formula & space group & functional & crystallographic density Dx [g/cm³] & E_hull (compound itself excluded from the hull) [meV per atom] & E_coh per atom [eV/atom] \\
\hline
Sr2GaSbS5 & Pnma, No. 62 & r²SCAN+rVV10 & 3.96 & 20 & 4.24 \\